Calculated properties

When the band of the Ge-O stretch of O bonded to Ge and Hf (mixed with the Hf-O stretch of O bonded to Ge and Hf; one mode per cell) at the reacting site after the step Ge-O-H* + HfCl4 → Ge-O-HfCl3* + HCl (earlier: GeCl4 binds at O-H and loses Cl as HCl, then H2O replaces the grafted group's Cl with OH, releasing HCl (three times)) on α-cristobalite SiO2(101) with 4.9 single silanols per nm² (1.6 nm² cell) is calculated with r2SCAN+rVV10 (remark: not checked against measurements; the product may have lower forms), the IR intensity per cell from the dynamic dipole normal to the surface is 50 km/mol.

When the point defect In_Al in Al₃GaP₄ [P4̄3m, #215] (an ordered alloy, with the pure elements as reservoirs) is calculated with r2SCAN with HSE06 band edges (remark: not checked against measurements), the formation energy with the Fermi level at midgap is 0.88 eV and the lowest-formation-energy charge state at midgap is 0.00 e.